Task: estimate the transition-state theory on HSE06-D3(BJ)//r2SCAN+rVV10 result for the reaction C6H11* + H2 → C6H12 + H* at a full inhibitor layer of 3-hexyne (bound by hexyne + H* → C6H11*; 3.0 per nm²) on hydroxylated monoclinic ZrO2(-111), with 4.5 bridging OH per nm² (1.33 nm² cell, gas at 10 Pa) (remark: r2SCAN+rVV10 missed its lab check on layers' densities and losses; the adsorbed and transition states count from slightly different forms of the surface; the reference surface relaxed to a lower form; with estimated vibrations).
Answer: log10 of the net rate per site in s⁻¹, ignoring competing reactions (150 °C) -30.3, log10 of the net rate per site in s⁻¹, ignoring competing reactions (250 °C) -24.2, log10 of the net rate per site in s⁻¹, ignoring competing reactions (350 °C) -20.0 and log10 of the net rate per site in s⁻¹, ignoring competing reactions (450 °C) -16.9

Q: What does transition-state theory on r2SCAN+rVV10 give for the reaction [C5H7O2]* + Ta(NMe2)5 → NMe2* + [C5H7O2]Ta(NMe2)4* (Ta(NMe2)5 = pentakis(dimethylamido)tantalum) at a full inhibitor layer of acetylacetone (enol) (bound by Hacac → C5H7O2* + ½ H2; 2.7 per nm²) on bare Cu(111) (1.48 nm² cell, gas at 10 Pa) (remark: not checked against measurements; a product has no bond to the surface, and might desorb; from a constrained structure, not a true saddle; with estimated vibrations)?
A: The log10 of the net rate per site in s⁻¹, ignoring competing reactions (150 °C) is -11.9, the log10 of the net rate per site in s⁻¹, ignoring competing reactions (250 °C) is -9.9 and the log10 of the net rate per site in s⁻¹, ignoring competing reactions (350 °C) is -8.6.